formula; space group; theory; cell volume per atom [Å^3/atom]
Mn2Ir; Cmcm; r²SCAN; 13.8